{"compound": "Fe2CoNi2", "space_group": "Cm", "system": "Mn substituting for Fe (next to 2 Co, 4 Fe and 6 Ni), 16.7% Mn", "method": "DFT (PBE)", "electron spin polarization in an energy window around EF [%]": -44.51, "cell spin magnetic moment [μB]": 24.96, "maximum local spin moment [μB]": 3.000}
{"compound": "Ge2 Ni1 Pd1", "space_group": "Pmn21", "system": "(100) surface plane, 3.5 Å film", "method": "DFT (PBE)", "electronic density of states near the Fermi level (within about 0.2 eV) [states/eV per atom]": 0.577}
{"compound": "GeSiCSn", "space_group": "R3m", "system": "(11-20) surface, 5.7 Å film", "method": "DFT (PBE)", "specific surface energy [J/m²]": 1.07}
{"compound": "Fe1 H1 Se2", "space_group": "Pnnm", "system": "under +0.8% of biaxial strain in the (001) plane (on the ordered crystal's own axes)", "method": "DFT (PBE)", "maximum local spin moment [μB]": 0.732}
{"compound": "Ni", "space_group": "Fm-3m", "system": "(001) surface plane, 10.4 Å film", "method": "revPBE", "remark": "doubtful", "magnetization M [μB/atom]": 0.66}
{"compound": "C2 Si1 Ta1", "space_group": "R3m", "system": "(11-20) surface plane, 9.6 Å film", "method": "DFT-LDA", "remark": "doubtful: it includes the strain energy of another functional's geometry", "specific surface energy [J/m²]": 2.28}
{"compound": "AlBAs2", "space_group": "R3m", "system": "(11-20) surface, 3.7 Å film", "method": "HSE06 hybrid DFT", "calculated lowest direct bandgap [eV]": 2.232}
{"compound": "tetragonal WO3", "space_group": "P4/nmm", "system": "W_{i}^× defect, 32-atom cell", "method": "DFT (PBE)", "remark": "doubtful: the moment doesn't fit the electron count, so bands are partly filled on this k-mesh", "cell spin magnetic moment [μB]": 2.819, "maximum local spin moment [μB]": 1.810}